DFT results

At the DFT-PBEsol level, trigonal CoNi5O6 [P-3m1] (+2.4% biaxial strain in the (0001) plane) shows a net moment of 0.08 μB per atom.

According to DFT-PBEsol, orthorhombic Fe4STe3 [Pmm2] (-1% biaxial strain in the (100) plane) has a net moment of 0.62 μB per atom.

According to DFT-r2SCAN, rhombohedral PbFe2ZrO6 [R3] has a net moment of 0.00 μB per atom.

At the PBE+U level, rhombohedral AgCrS2 [R3m] shows a net moment of 0.75 μB per atom.